When one Zr atom on free-standing single-layer 1H-MoS2 with a lone substitutional Nb on one Mo position (at the top of the penetration barrier) is calculated with r2SCAN+rVV10, the normal distance to the central plane of the 2D layer is 0.58 Å, the electrons lost by Zr according to Bader charge analysis is 1.68 e, the μ_Zr (Hirshfeld) is 0.21 μB, the total spin magnetic moment is 1 μB, the nearest-neighbor Zr–S distance is 2.31 Å and the nearest-neighbor Zr–Mo distance is 2.50 Å.
When wurtzite Al0.67Sc0.33N alloyed with La at 16.7% of the cation sites ((0001) film, -2% biaxial strain, Al24Sc16La8N48 SQS cell, homogeneous polarization switching via the h-BN-like structure) is calculated with r2SCAN+rVV10 (remark: not checked against measurements), the ferroelectric switching energy barrier is 337.4 meV per formula unit, the energy of the switched state relative to the initial state, with the dopant sites unchanged is 0.7 meV per formula unit and the Ps along c (ΔP/2) is 106.9 μC/cm2.
When a Ga atom (neighbours O at 1.85, 1.86, 1.88 and 1.90 Å; nearest metal Ga at 2.85 Å; 1.86 Å from the defect) at an O vacancy (charge +1; the missing O was bonded to 3 Ga; nearest metals Ga at 1.7 Å, Ga at 1.9 Å, Ga at 2.0 Å, Ga at 3.1 Å and Ga at 3.4 Å) in amorphous form of Ga2O3 is calculated with HSE06 on r2SCAN geometries (remark: not checked against measurements; a learned potential made the glass; this method's Ga and In couplings were 30 to 70% too small in two measured radicals; the isotropic part lacks core polarization; this form is never the stable one in HSE06), the isotropic ⁶⁹Ga hyperfine interaction A_iso is 238 MHz, the ⁶⁹Ga principal hyperfine coupling (smallest in magnitude) is 226 MHz, the ⁶⁹Ga hyperfine principal value (intermediate in magnitude) is 227 MHz and the largest-magnitude principal value of the ⁶⁹Ga hyperfine tensor is 260 MHz.
We ran r²SCAN on an O atom (bonded to 1 In, 1 Ga and 1 Zn; 3.18 Å from the defect) at an O vacancy holding two H (charge 0; as two H on metals; the missing O was bonded to 2 In and 1 Ga; nearest metals Ga at 1.9 Å, In at 2.3 Å, In at 2.3 Å, In at 3.5 Å and Zn at 4.0 Å) in low-density amorphous structure of InGaZnO4 at 4.75 grams per cubic centimetre (remark: not checked against measurements; a learned potential made the glass; with the core hole its sign may differ) and found that its initial-state O 1s core-level binding energy shift relative to the O average in the defect-free film is -0.32 eV and its initial-state contribution to the O 1s binding energy shift, referenced to the same atom with no defect present is -0.05 eV.